First-principles data

At the DFT-r2SCAN level, Cu5AuGa2 (I4/mmm) shows a density of 10.39 g/cm³, a mean distance to the nearest neighbour of 2.633 Å, a lattice constant a of 5.336 Å, a lattice constant c of 7.346 Å, a mean distance from Cu to its 12 nearest neighbours of 2.645 Å and a mean distance from Au to its 12 nearest neighbours of 2.645 Å. At the DFT-r2SCAN level, AgCaSiGe2 (I4mm, No. 107) shows a density of 5.301 g/cm³, a mean distance to the nearest neighbour of 2.662 Å, a lattice constant a of 4.383 Å, a lattice constant c of 10.48 Å and a mean distance from the Ag site to its 5 nearest neighbours of 2.607 Å. According to DFT-r2SCAN, In4AlP4Bi (Imm2, No. 44) has a density of 5.090 g/cm³, a mean distance to the nearest neighbour of 2.555 Å, a lattice constant a of 4.219 Å, a lattice constant b of 4.220 Å, a lattice constant c of 30.02 Å and a mean distance from the Bi site to its 4 nearest neighbours of 2.828 Å. At the DFT-r2SCAN level, RhGa3 (Pm-3m) shows a density of 8.802 g/cm³, a mean distance to the nearest neighbour of 2.751 Å, a lattice constant a of 3.890 Å and a mean distance from the Ga site to its 12 nearest neighbours of 2.751 Å. At the DFT-r2SCAN level, AuPd2Pt (P4/mmm, No. 123) shows a density of 16.09 g/cm³, a mean distance to the nearest neighbour of 2.794 Å, a lattice constant a of 3.999 Å, a lattice constant c of 3.903 Å and a mean distance from the Au site to its 12 nearest neighbours of 2.805 Å. According to DFT-r2SCAN, Al5P2As2Sb (Imm2, No. 44) has a density of 3.373 g/cm³, a mean distance to the nearest neighbour of 2.426 Å, a lattice constant a of 4.027 Å, a lattice constant b of 20.19 Å, a lattice constant c of 5.673 Å and a mean distance from the Al site to its 4 nearest neighbours of 2.468 Å. At the DFT-r2SCAN level, YRbS2 (P63/mmc, No. 194) shows a density of 3.618 g/cm³, a mean distance to the nearest neighbour of 2.909 Å, a lattice constant a of 4.062 Å, a lattice constant c of 15.32 Å and a mean distance from the Y site to its 6 nearest neighbours of 2.771 Å. According to DFT-PBEsol, Pd5FeRu2 (I4/mmm, No. 139) (remark: not the ground state) has a density of 11.76 g/cm³, a mean distance to the nearest neighbour of 2.684 Å, a lattice constant a of 3.811 Å, a lattice constant c of 15.37 Å and a mean distance from the Ru site to its 12 nearest neighbours of 2.697 Å. According to DFT-r2SCAN, AgCsBr2 (R-3m, No. 166) has a density of 4.931 g/cm³, a mean distance to the nearest neighbour of 3.112 Å, a lattice constant a of 4.499 Å, a lattice constant c of 23.09 Å and a mean distance from the Ag site to its 6 nearest neighbours of 2.969 Å. According to DFT-r2SCAN, BiAuF4 (I41/amd, No. 141) has a density of 8.588 g/cm³, a mean distance to the nearest neighbour of 2.414 Å, a lattice constant a of 5.792 Å, a lattice constant c of 11.11 Å and a mean distance from the Au site to its 8 nearest neighbours of 2.574 Å. In the lab, Al2S3 (hexagonal, P63mc) shows a density of 2.37 g/cm³. At the DFT-r2SCAN level, Al2S3 (R-3) shows a density of 2.833 g/cm³, a mean distance to the nearest neighbour of 2.380 Å, a lattice constant a of 5.995 Å, a lattice constant c of 16.97 Å and a shortest distance from Al to another atom of 2.372 Å. According to DFT-r2SCAN, LuLa3S4 (Cmmm, No. 65) has a density of 6.237 g/cm³, a mean distance to the nearest neighbour of 2.815 Å, a lattice constant a of 8.231 Å, a lattice constant b of 11.53 Å, a lattice constant c of 4.041 Å and a mean distance from the Lu site to its 6 nearest neighbours of 2.749 Å. At the DFT-r2SCAN level, Ti4Pd3PtGe4 (P-43m) shows a density of 7.954 g/cm³, a mean distance to the nearest neighbour of 2.563 Å, a lattice constant a of 5.925 Å, a mean distance from Pt to its 8 nearest neighbours of 2.573 Å and a mean distance from Pd to its 8 nearest neighbours of 2.563 Å. At the DFT-HSE06 level, Ga4InAlP4Sb2 (P1, No. 1) shows a density of 4.578 g/cm³, a mean distance to the nearest neighbour of 2.427 Å, a lattice constant a of 7.037 Å, a lattice constant b of 7.048 Å, a lattice constant c of 7.054 Å and a mean distance from In to its 4 nearest neighbours of 2.606 Å. At the DFT-PBEsol level, Rh2BaO6 (P-31m, No. 162) shows a density of 5.616 g/cm³, a mean distance to the nearest neighbour of 2.013 Å, a lattice constant a of 5.226 Å, a lattice constant c of 5.489 Å and a mean distance from the Ba site to its 6 nearest neighbours of 2.653 Å. According to DFT-HSE06, Na2PtF6 (Fm-3m) has a density of 4.660 g/cm³, a mean distance to the nearest neighbour of 2.128 Å, a lattice constant a of 7.969 Å and a mean distance from the Na site to its 12 nearest neighbours of 2.818 Å. According to DFT-r2SCAN, Ga4IrPdLa2 (Amm2, No. 38) has a density of 8.626 g/cm³, a mean distance to the nearest neighbour of 2.710 Å, a lattice constant a of 6.950 Å, a lattice constant b of 4.264 Å, a lattice constant c of 11.11 Å and a mean distance from the Ga site to its 12 nearest neighbours of 3.080 Å. At the DFT-r2SCAN level, ZnCuSb2 (Amm2) shows a density of 6.971 g/cm³, a mean distance to the nearest neighbour of 2.616 Å, a lattice constant a of 4.451 Å, a lattice constant b of 5.142 Å, a lattice constant c of 7.753 Å and a mean distance from the Zn site to its 7 nearest neighbours of 2.696 Å. At the DFT-r2SCAN level, WNbZrN3 (P-3m1, No. 164) shows a density of 10.43 g/cm³, a mean distance to the nearest neighbour of 2.181 Å, a lattice constant a of 2.989 Å, a lattice constant c of 16.88 Å and a mean distance from the W site to its 6 nearest neighbours of 2.172 Å. At the r2SCAN+D3(BJ) level, Ga3In3SeS2Te3 (P1, No. 1) shows a density of 5.239 g/cm³, a mean distance to the nearest neighbour of 2.501 Å, a lattice constant a of 6.764 Å, a lattice constant b of 6.773 Å, a lattice constant c of 8.147 Å and a mean distance from Se to its 3 nearest neighbours of 2.618 Å. At the DFT-PBEsol level, SnPtZr (P-62m, No. 189) shows a density of 11.50 g/cm³, a mean distance to the nearest neighbour of 2.723 Å, a lattice constant a of 7.109 Å, a lattice constant c of 4.010 Å and a mean distance from the Sn site to its 4 nearest neighbours of 2.699 Å. According to DFT-r2SCAN, Cu3ZrS4 (P-43m, No. 215) has a density of 3.993 g/cm³, a mean distance to the nearest neighbour of 2.397 Å, a lattice constant a of 5.546 Å and a mean distance from the Zr site to its 4 nearest neighbours of 2.396 Å. At the DFT-PBEsol level, WRuCu2 (Cmcm) shows a density of 13.13 g/cm³, a mean distance to the nearest neighbour of 2.529 Å, a lattice constant a of 5.082 Å, a lattice constant b of 9.346 Å, a lattice constant c of 4.389 Å and a mean distance from the Cu site to its 12 nearest neighbours of 2.646 Å. According to DFT-r2SCAN, Al3Ga2As4P (R3m, No. 160) has a density of 4.096 g/cm³, a mean distance to the nearest neighbour of 2.429 Å, a lattice constant a of 3.983 Å, a lattice constant c of 48.77 Å and a mean distance from the P site to its 4 nearest neighbours of 2.406 Å.